DFT results

GGA-PBEsol gives PbSc2ZrO6 (R32) a heat of formation of -2.88 eV/atom.

r²SCAN predicts that La4RhAg3 (Pmm2) (-2.25% biaxial strain in (100), no Poisson relaxation) has a ⟨d_NN⟩ of 2.910 Å, a shortest center-to-vertex distance in the La coordination polyhedron of 2.585 Å and a distance from La to its farthest first-shell neighbor of 3.300 Å.

r²SCAN+D3(BJ) gives TiMoS4 (P-6m2) ((0001) plane strained biaxially by -1%) a lattice parameter a of 3.211 Å, a lattice parameter c of 12.18 Å, a ρ_calc of 4.153 g/cc, a ⟨d_NN⟩ of 2.404 Å, a shortest center-to-vertex distance in the Mo coordination polyhedron of 2.409 Å and a distance from Mo to its farthest first-shell neighbor of 2.409 Å.

BEEF-vdW predicts that Hg3Be5S7Se (P3m1) has a CBM effective mass of 0.24 m₀.